With DFT-PBEsol, we obtain for the (0001) surface of Sc2Nb2SnC3 (P63/mmc) an E_surf of 1.72 J/m2. With DFT-r2SCAN, we obtain for the (010) Cs2ZrTe3 surface (P21/c) an E_surf of 0.20 J/m2. Calculations on the (211) surface of LiAuSb (F-43m) with DFT-r2SCAN yield an E_surf of 0.25 J/m2. Calculations on the (001) YBi7Au4O18 surface (P1) with DFT-r2SCAN yield an E_surf of 0.40 J/m2. With DFT-r2SCAN, we obtain for the (10-10) HfSnO3 surface (R3m) an E_surf of 1.00 J/m2. With DFT-r2SCAN, we obtain for the (010) alpha-SrTa2O6 surface an E_surf of 1.06 J/m2. Calculations on the (01-1) TlCu3In6SiTe13 surface (P1) with r2SCAN+rVV10 yield an E_surf of 0.41 J/m2. With DFT-r2SCAN, we obtain for the (010) surface of Sr4TiTa3O12 (Cmmm) an E_surf of 1.31 J/m2. With DFT-r2SCAN, we obtain for the (110) ordered Hf0.3Ti0.7O2 surface (P2/c) an E_surf of 1.32 J/m2. With DFT-r2SCAN, we obtain for the (110) BeB2S4 surface (I-4) an E_surf of 0.66 J/m2. Calculations on the (201) surface of Cs2Si2Te2S3 (P213) with r2SCAN+rVV10 yield an E_surf of 0.24 J/m2. With r2SCAN+rVV10, we obtain for the (100) Pt4Ge3Sb2Te3 surface (P1) an E_surf of 0.90 J/m2. With DFT-PBEsol, we obtain for the (210) PbIn8O8 surface (Fm-3m) an E_surf of 0.42 J/m2. Calculations on the (110) surface of GaAl3S6 (Pc) with DFT-r2SCAN yield an E_surf of 0.53 J/m2. With DFT-r2SCAN, we obtain for the (100) tetragonal TlInSe2 surface an E_surf of 0.20 J/m2. Calculations on the (110) LuNiZnSi2 surface (I-4m2) (no spin) with DFT-r2SCAN yield an E_surf of 1.62 J/m2.